Si–H bond-breaking reaction of SiH(SiH3)2–H, a cluster model for Si, with F⁻(aq), no further explicit waters, etchant at 1 mol/L by ωB97M-V/SMD//B3LYP-D4 (remark: this method missed its lab check; with so few waters the separated reactants lie too high, so the etchant seems too reactive) → Gibbs free energy of the reactant complex relative to the separated reactants at 25 °C 16.3 kJ mol⁻¹, Gibbs free energy of the product complex relative to the separated reactants at 25 °C 62.2 kJ mol⁻¹